1. Si, Pd_Si center, spin state with total moment 0 μB for defect charge 0 and 1 μB for defect charge -1: DD-r2SCAN + one-dimensional multiphonon theory with HSE06 coupling (remark: the spin is unsure; the carrier changes its orbital on the way; from an extrapolated curve; such values missed their lab check badly, and real capture can be far faster) electron capture cross-section σn at 300 K via direct multiphonon emission, defect charge q = 0 before capture 3.6e-17 cm²
2. amorphous InGaZnO4 of low density (4.75 g/cm³), Zn atom (bonded to 5 O; to 4 O without the defect; 2.77 Å from the defect) at interstitial H (charge +1; as a hydroxyl; nearest metals Ga at 2.4 Å, In at 2.6 Å, Zn at 2.8 Å, Ga at 3.2 Å and Zn at 3.3 Å): HSE06 on r2SCAN geometries (remark: such values missed their lab check; a learned potential made the glass) nuclear quadrupole coupling constant C_Q of ⁶⁷Zn 43.5 MHz
3. Cu in Fm-3m, freestanding 2.32-nm-thick (100)-oriented thin film, [011] transport, 13 ML slab, 300 K: DFT-r2SCAN (remark: not checked against measurements) conductance per unit width in the ballistic limit (Fermi energy shifted by -0.2 eV) 33.6 G₀/nm, conductance per unit width in the ballistic limit (Fermi energy shifted by -0.1 eV) 33.9 G₀/nm, conductance per unit width in the ballistic limit (Fermi energy shifted by +0.1 eV) 34.4 G₀/nm, conductance per unit width in the ballistic limit (Fermi energy shifted by +0.2 eV) 34.9 G₀/nm
4. a-Al2O3 with an OH site density of 7.2 sites/nm², inhibitor layer of hexanethiol (bound by HexSH + OH* → C6H13S* + H2O), A = 1.11 nm² per cell: r2SCAN+rVV10 (remark: this method missed its lab check on layers' densities and losses; one patch of a glass that a learned potential made; the slab has a lower form) reaction energy per added molecule from 0 to 0.9 per nm² -0.14 eV, reaction energy per added molecule from 0.9 to 1.8 per nm² -0.05 eV, reaction energy per added molecule from 1.8 to 2.7 per nm² -0.04 eV, reaction energy per added molecule from 2.7 to 3.6 per nm² 0.12 eV, reaction energy per added molecule from 3.6 to 4.5 per nm² -0.07 eV, reaction energy per added molecule from 4.5 to 5.4 per nm² 0.86 eV
5. RuCl(CO)3 adsorbed on the Ru(0001) surface: rev-vdW-DF2 intra-adsorbate Ru–Cl bond length 2.50 Å
6. hexagonal La2O3, C_La center, most stable geometry for each charge state: DFT-r2SCAN (remark: the same atoms are lower as another defect; the supercell may bias an open shell's anisotropy; not checked against measurements) minimum principal component of the elastic dipole tensor, charge state -3, Fermi level at the valence band maximum (positive for expansion) 11.8 eV, elastic dipole tensor, middle principal component, q = -3, EF at VBM, positive if the defect expands the lattice 18.9 eV, P1 in the -3 charge state for EF = Ev (elastic dipole principal values ordered P1 ≥ P2 ≥ P3, positive for dilatation of the crystal) 23.5 eV
7. (Bi, Ta) co-doped rutile TiO2 with 1 Bi and 1 Ta on Ti sites in 8 formula units, most stable configuration found, cell and ions fully relaxed, Cm symmetry, ideal rutile axes (a ≤ b): DFT-PBEsol (remark: the same calculation in r2SCAN+rVV10 missed its lab check; the cell is polar, so this may be a frozen ferroelectric's response; undoped rutile TiO2 comes out much too soft) soft phonon frequency for polarization along a 196 cm-1, soft-mode frequency (E ∥ b) 196 cm-1, soft-mode frequency along the c axis 89 cm-1, soft-mode share of the a-axis lattice permittivity 0.44, soft-mode share of the b-axis lattice permittivity 0.44, relative contribution of the soft mode to the lattice dielectric constant along c 0.25
8. 5-fold site on the ScF3(100) surface, reaction Sc(Me2amd)2* + F* → Sc vacancy + ScF(Me2amd)2(g) (Me2amd = N,N'-dimethylacetamidinate) at a top Sc atom (originally bonded to 5 F), surface area of 1.62 nm² per cell: ωB97M-V//r2SCAN+rVV10 (remark: not checked against measurements; a state may be metastable; crowded by its periodic images; the vacancy's form may be peculiar to r2SCAN+rVV10) ΔE_des of the etch product 4.72 eV
9. the gas-phase ion-pair formation e⁻ + TeH(SMe) → TeH⁻ + SMe⁺ + e⁻: ωB97M-V//ωB97X-D3(BJ) (remark: not checked against measurements) thermochemical threshold at 0 K 9.23 eV
10. fluorinated monoclinic HfO2(-111) surface (18.3 F/nm²), C atom (bonded to 3 H and C) of intact adsorbed acetic acid, adsorption density 0.76 nm⁻²: r2SCAN ΔSCF on r2SCAN+rVV10 geometries (remark: not checked against measurements; the surface is metastable, as it has a lower form; a bond of the surface opens) C 1s binding energy minus that of C bonded to 3 H and C in gaseous AcOH 0.34 eV, ΔBE_initial-state(C 1s) vs. C bonded to 3 H and C in AcOH(g) 1.34 eV, final-state contribution to the C 1s core-level shift relative to C bonded to 3 H and C in gas-phase AcOH -1.00 eV
11. reaction [La(H2O)9]³⁺ + C3H2O4²⁻ ⇌ [La(C3H2O4)(H2O)8]⁺ + H2O in aqueous solution, ligand, in any protonation state: malonate: ωB97M-V/SMD//B3LYP-D4 with no outer waters (remark: this method missed its lab check; the method's mean absolute error on like measurements is 8.1 log units) log₁₀ K_bind (25 °C) 8.7, standard reaction Gibbs energy at 25 °C -49.5 kJ mol⁻¹
12. GaN in P6_3mc, As_Ga at the (11-20) prismatic stacking fault, shift vector 1/2[1-101], supercell charge 0: DFT-r2SCAN Bader charge of As at the site nearest the fault plane 1.33 e, d_min(As–X) at the site nearest the fault plane, X = any neighboring atom 1.963 Å, Q_Bader(As), far from the fault 1.34 e, nearest-neighbor distance of As far from the fault 1.969 Å, V_rel (far from the fault) 6.7 Å³